Computed values

formula & case & functional & remark & result \\
\hline
reaction C$_{2}$H$_{5}$* → CH$_{3}$* + CH$_{2}$* on Si-terminated IrSi(011) (axes b < a < c) & - & harmonic transition-state theory on RPBE//rev-vdW-DF2 & - & decadic logarithm of the forward rate coefficient in s⁻¹ at 200 °C -9.5; decadic logarithm of the forward rate coefficient in s⁻¹ at 300 °C -5.6; decadic logarithm of the forward rate coefficient in s⁻¹ at 400 °C -2.9; 300 °C reverse rate constant per site at unit coverages, log10(k/s⁻¹) -3.9 \\
a regular O atom near the interface of amorphous Al2O3 on β-Ga2O3(-201) & 5.0 Å into the amorphous Al2O3 from interface 1, total charge +1, reaction: O-H → H on another O, sought towards the channel's middle & r²SCAN & one path at one site in one model; the products have a lower arrangement; only H's modes are counted; not checked against measurements & change in forward barrier height due to zero-point energy, for hydrogen -0.135 eV; ZPE correction to E$_{a}$,fwd with D in place of H -0.096 eV; ΔE$_{ZPE}$,rev (H) -0.152 eV; ZPE(transition state) − ZPE(final state) for deuterium -0.107 eV; reaction-energy shift from zero-point motion for ¹H 0.016 eV; ZPE correction to the reaction energy (D) 0.012 eV \\
NH$_{2}$(ads) on O-precovered Ru(0001) with an O areal density of 11.8 × 10^14 cm⁻² & A = 1.02 nm² & RPBE//rev-vdW-DF2 & the same calculation in rev-vdW-DF2 missed its lab check on clean surfaces & E$_{f}$ (vs. NH$_{3}$(g), H$_{2}$(g)) 0.45 eV; adsorption energy difference from the bare surface (positive if weaker) 0.63 eV \\
the gas-phase dissociative electron attachment e⁻ + GePhCl3 → GeCl3 + Ph⁻ & - & B2GP-PLYP-D3(BJ)//ωB97X-D3(BJ) & not checked against measurements & E$_{th}$ (thermochemical, 0 K) 2.80 eV \\